Computed values

[HISS] Ga on Hf's site near the interface of amorphous HfO2 on amorphous InGaZn4O7, 3.8 Å into the amorphous HfO2 from interface 1, at a site bonded to 7 O, Fermi level at the VBM of amorphous InGaZn4O7, against α-Ga and hcp Hf (remark: one site in one model; includes a wider rearrangement of the stack; its depth differs with its charge; a hybrid's energy for a metal is a doubtful reference; not checked against measurements): formation energy (charge +1) = 5.11 eV, formation energy (charge -1) = 9.41 eV
[optB88-vdW//r²SCAN+rVV10] bare Co(0001), reaction MoOF4 → MoOF3* + F*, 0.84 nm² cell (remark: not checked against measurements): reaction energy (from the separated reactants to the adsorbed products, with the surface annealed) = -1.62 eV
[HSE06 on r²SCAN geometries] low-density a-InGaZnO4 model with ρ = 5.53 g·cm⁻³, Zn atom (bonded to 4 O; 3.97 Å from the defect) at an O vacancy (charge 0; the missing O was bonded to 2 In and 1 Ga; nearest metals Ga at 1.8 Å, In at 1.8 Å, In at 2.7 Å, Ga at 2.9 Å and Zn at 3.3 Å) (remark: such values missed their lab check; a learned potential made the glass): quadrupole coupling C_Q of ⁶⁷Zn = -29.2 MHz
[r²SCAN+rVV10//rev-vdW-DF2] decomposition of adsorbed Ta(NH)Br3 to adsorbed Ta(NH)Br2 and adsorbed Br on the nitrogen-terminated (10-11) face of ε-TaN (remark: the same calculation in rev-vdW-DF2 missed its lab check): activation barrier from the adsorbed reactant = 0.06 eV
[LDA + Kubo-Greenwood on PBEsol geometries] niobium disilicide (P6222), Nb lattice sites left vacant at random, c = 12.2/100 per lattice site, or 37% relative to Nb sites only, static ions, directional average (remark: not checked against measurements): residual resistivity = 199 μΩ cm, residual resistivity per defect concentration = 16 μΩ cm per % of sites
[r²SCAN+rVV10//rev-vdW-DF2] rhombohedral Al4C3 (R-3m) (remark: not checked against measurements): energy of formation = -0.23 eV per atom [lab value: formation enthalpy = -209 kJ/mol (298 K)]
[r²SCAN+rVV10] clean silicon (100) surface with p(2×2) dimer buckling, band of the umbrella of CH3 bonded to Si (3 modes per cell) at the reacting site after the step SiMe3Cl → SiMe3* + Cl*, simulation cell of 1.2 nm² (remark: not checked against measurements; this method's intensities are noisy on Si and Ge, and weak ones by twofold or more; the product may have lower forms): infrared intensity (per cell, field normal to the surface) = 7.2 km/mol
[a mean-field microkinetic model on rev-vdW-DF2 (worse than guessing on published processes)] thermal ALD of Rh on Rh(111) from Rh(acac)(CO)2, then H2, doses: 10 Pa for 2 s then 100 Pa for 10 s, with 5 s purges, acac: acetylacetonate (remark: this model missed its lab check; the model has no sink for the precursor's carbon, so any that stays limits growth; no growth of Rh; that may be false, as this functional puts deposition too far uphill; not yet steady): net Rh growth per cycle (100 °C) = 0.024 atoms/nm²
[r2SCAN] a-In–Ga–Zn–O with cation ratio In:Ga:Zn = 2:2:1, O atom (bonded to 2 In and 1 Ga; 3.18 Å from the defect) at interstitial H (charge -1; as H on metal; nearest metals Ga at 1.8 Å, In at 2.0 Å, In at 2.7 Å, In at 3.0 Å and Ga at 3.0 Å) (remark: not checked against measurements; a learned potential made the glass; usually not the lowest form at this charge; without the cell's charged background, about 0.2 eV higher per unit of positive charge; with the core hole its sign may differ): initial-state O 1s binding-energy shift (relative to its element's mean in the defect-free film) = -0.21 eV, initial-state O 1s binding-energy shift (relative to the same atom without the defect) = 0.13 eV
[harmonic transition-state theory on rev-vdW-DF2] decomposition of adsorbed RuO(Me-amd) to adsorbed Ru(Me-amd) and adsorbed O on ruthenium (10-11), Me-amd: N,N'-dimethylacetamidinate (remark: this method missed its lab check on barriers): log10 of the forward rate constant in s⁻¹ (200 °C) = 9.5, log10 of the forward rate constant in s⁻¹ (300 °C) = 10.1, log10 of the forward rate constant in s⁻¹ (400 °C) = 10.6, log10 of the backward rate constant in s⁻¹ (300 °C, per site at unit coverages) = 9.9
[r²SCAN with HSE06 band edges] rutile MgF2 (P42/mnm), Ta on Mg's site (remark: an unsure finite-size correction): zero phonon line (hole capture at charge +1) = 5.03 eV, relaxation energy (hole capture at charge +1) = 1.65 eV, mean phonon energy (hole capture at charge +1) = 67 meV, lower bound on the Huang Rhys factor (hole capture at charge +1) = 24.8, classical barrier to nonradiative capture (hole capture at charge +1) = 1.73 eV, emission width at 300 K (hole capture at charge +1) = 0.84 eV
[PBE0-D3(BJ)//ωB97X-D3(BJ)] the gas-phase dissociative ionization e⁻ + MnOCl2 → MnOCl + Cl⁺ + 2 e⁻ (remark: not checked against measurements): thermochemical threshold energy at 0 K = 15.80 eV
[a mean-field microkinetic model on optB88-vdW//rev-vdW-DF2 (worse than guessing on published processes)] thermal ALD process for CoSi2 with Co2(CO)8 as the first precursor and Si3H8 as the second reactant on Si-terminated CoSi2(111), doses: 10 Pa for 2 s then 100 Pa for 10 s, with 5 s purges (remark: this model missed its lab check; growth from the precursor alone may be false; the model has no sink for the precursor's carbon, so any that stays limits growth; no growth of CoSi2, with solid SiC favoured; that may be false, as this functional puts deposition too far uphill): net Co growth per cycle (100 °C) = 0.00 atoms/nm², net Si growth per cycle (100 °C) = 0.00 atoms/nm², net Co growth per cycle (200 °C) = 0.00 atoms/nm², net Si growth per cycle (200 °C) = 0.00 atoms/nm²
[LAK on r²SCAN geometries] amorphous In-Ga-Zn oxide (In:Ga:Zn = 10:1:1), In atom (bonded to 7 O; to 6 O without the defect; 3.84 Å from the defect) at an O vacancy holding one H (charge +1; as H on metal; the missing O was bonded to 3 In; nearest metals In at 2.1 Å, In at 2.2 Å, In at 2.3 Å, In at 3.5 Å and In at 3.8 Å) (remark: such values missed their lab check, which had only other elements; a learned potential made the glass; the sign means little, as η is near 1): quadrupole coupling C_Q of ¹¹⁵In = 134 MHz
[PBE0-D3(BJ)//ωB97X-D3(BJ)] gas-phase dissociative electron attachment e⁻ + Mo(NtBu)2(NH2)2 → Mo(NtBu)2(NH2) + NH2⁻ (remark: not checked against measurements): thermochemical threshold energy at 0 K = 3.02 eV
[rev-vdW-DF2] CH3CHCH3_ad → CH3CCH3_ad + H_ad on Al-terminated γ-TiAl (110) (remark: this method missed its lab check): activation barrier from the adsorbed reactant = 1.13 eV
[r²SCAN on r²SCAN+rVV10 geometries] isolated slab with 8 metal-atom layers built from bulk ferroelectric Pca21 HfO2 in the (001) orientation, polar axis along c, 2 H2O adsorbed on each surface and 1 H⁺ transferred from the positive to the negative surface per 26 Å² cell (remark: not checked against measurements): surface energy (mean of both faces, relative to the crystal and free H2O at 0 K) = -0.22 J/m², energy relative to the bulk monoclinic (P21/c) phase and free H2O at 0 K = 16.4 meV per cation, energy of the crystal that it was cut from relative to the bulk monoclinic (P21/c) phase = 61.7 meV per cation
[HSE06] Zn-doped wurtzite BeO with Zn on 8.33% of cation sites, σ = 0, monodomain, single SQS configuration, Be44Zn4O48 (remark: not checked against measurements): piezoelectric constant d33 = 1.1 pm/V, piezoelectric constant d31 = -0.6 pm/V, piezoelectric constant d15 = -0.5 pm/V, piezoelectric constant d33,f of a clamped film (along c) = 0.81 pm/V
[HSE06] regular Si-Si bond near the interface of SiO2 on relaxed Si0.25Ge0.75(001), 0.7 Å into the Si0.25Ge0.75 from interface 2, total charge 0, reaction: Si-Si + H2 → Si-H + H-Si (remark: one path at one site in one model; not checked against measurements): energy of the initial state relative to the neutral site alone and H2 in the gas = 1.41 eV, energy of the final state relative to the neutral site alone and H2 in the gas = 1.07 eV
[HSE06-D3(BJ)//r²SCAN+rVV10] α-quartz SiO2(0001) with 9.7 Q2 silanols (OH groups) per nm², etch step (*O)2SiF2 + H2O(g) → (*O)SiF2(OH) + *OH (H2O breaking the Si-O back bond), cell area 1.44 nm² (remark: r2SCAN+rVV10 missed its lab check on barriers): activation barrier (from the adsorbed state) = 1.48 eV, transition-state energy (relative to the separated reactants) = 0.80 eV, reverse barrier = 1.03 eV
[PBE0-D3(BJ)//ωB97X-D3(BJ)] dissociative attachment of a free electron to Si(SiH3)Cl2 (gas phase, products Si(SiH3)Cl⁻ and Cl) (remark: not checked against measurements): thermochemical threshold energy at 0 K = 1.95 eV
[r2SCAN] a-In–Ga–Zn–O with cation ratio In:Ga:Zn = 1:1:2, In atom (neighbours O at 2.03, 2.05, 2.14, 2.16 and 2.62 Å; nearest metal Zn at 3.12 Å; 4.28 Å from the defect) at an O vacancy (charge +1; the missing O was bonded to 2 Ga and 1 Zn; nearest metals Ga at 1.9 Å, Zn at 2.6 Å, Ga at 2.9 Å, Zn at 3.1 Å and Zn at 3.2 Å) (remark: not checked against measurements; a learned potential made the glass; this method's Ga and In couplings were 30 to 70% too small in two measured radicals; the isotropic part lacks core polarization; this form is never the stable one in HSE06): isotropic ¹¹⁵In hyperfine coupling = 64.4 MHz, principal ¹¹⁵In hyperfine value (smallest in size) = 62.5 MHz, principal ¹¹⁵In hyperfine value (middle in size) = 63.0 MHz, principal ¹¹⁵In hyperfine value (largest in size) = 67.7 MHz
[r²SCAN+rVV10] a shorted capacitor of wurtzite Al0.67Sc0.33N (0001) between Pt(111) electrodes, 8 cation planes thick, ordered alloy with zigzag chains of the rarer cation, at +1% biaxial strain, fcc Pt strained to fit the film, abrupt single-domain model (remark: not checked against measurements): out-of-plane polarization in the film's middle as a share of the bulk's = 102 %
[r2SCAN] a stack of orthorhombic Hf0.5Zr0.5O2 between TiN(111) electrodes, interface 1 (remark: one small model of the interface; the same calculation in HSE06 failed its lab check): electron barrier from the Fermi level to the oxide's CBM = 0.49 eV
[rev-vdW-DF2//r²SCAN+rVV10] Mo (110), bare, reaction SiMe3Cl → C3H8ClSi* + H* (by C-H scission; SiMe3Cl = chlorotrimethylsilane), supercell area of 1.12 nm² (remark: r2SCAN+rVV10 missed its lab check on barriers): activation barrier (from the adsorbed state) = 0.59 eV, transition-state energy (relative to the separated reactants) = -0.09 eV
[DD-r²SCAN] sapphire (alumina), N substitutional on O complexed with a N substitutional on O (N_O–N_O), most stable configuration of each charge state (remark: the supercell may bias an open shell's anisotropy; not checked against measurements): slope of the formation energy with tensile biaxial strain in the (001) plane (charge +1, Fermi level at the valence band top) = -105 meV/%, slope of the formation energy with tensile strain under uniaxial stress along [100] (charge +1, Fermi level at the valence band top, minimum over orientations) = -55 meV/%, slope of the formation energy with tensile strain under uniaxial stress along [100] (charge +1, Fermi level at the valence band top, maximum over orientations) = -12 meV/%
[rev-vdW-DF2] GaTe (monolayer, freestanding) with CH in place of one tellurium atom (remark: a lower bound, as the guest's own compounds aren't counted; not checked against measurements): formation energy when neutral (Ga-rich, with C from graphite and H from H2 gas) = 1.76 eV, formation energy when neutral (Te-rich, with C from graphite and H from H2 gas) = 2.33 eV
[HSE06 (relaxed in HSE06)] V_O in a-In-Ga-O (In:Ga = 1:1), 180-atom supercell, sample 1 (remark: a learned potential made the glass; not checked against measurements; the RPA puts such levels lower in energy; corrected for the glass's own relaxation): transition level below conduction band (+2/0, between each charge's most stable site) = -0.30 eV
[PBE0-D3(BJ)//ωB97X-D3(BJ)] gas-phase reaction Al(CH3CH(CH3)O)(CH3)2 + Si(OH)3(Si(OH)3) → Al(Si(OH)3)(CH3)2 + Si(OH)3(OCH(CH3)2), second reactant: a molecular model of an oxygen vacancy, which is an Si-Si bond; surface modeled: silica (remark: not checked against measurements; the pair has a much lower bound form, so the molecule may stay on the site instead): reaction enthalpy at 298 K = 21.6 kJ/mol
[r2SCAN] aluminum nitride, C substitutional on N complexed with a Ti substitutional on Al (C_N–Ti_Al), most stable configuration of each charge state (remark: not checked against measurements): transition level above valence band (+1/0) = 0.24 eV, pressure coefficient of the transition level's height above the valence band (+1/0) = -1 meV/GPa, pressure coefficient of the transition level's depth below the conduction band (+1/0) = 43 meV/GPa
[r²SCAN+rVV10//rev-vdW-DF2] the reaction SiF3I* → SiF3* + I* on Si-terminated TaSi2(10-12) (remark: the same calculation in rev-vdW-DF2 missed its lab check): activation barrier from the adsorbed reactant = 0.29 eV, energy of the transition state relative to the gas-phase reactant = -0.08 eV
[r²SCAN+rVV10] H2O2 adsorbed on the bare (111) facet of Ir, molecularly adsorbed at 0.98 per nm² (remark: at best metastable, as a reacted form is lower in r2SCAN+rVV10): net Bader charge on the adsorbate = 0.02 e, work function change on adsorption = -0.12 eV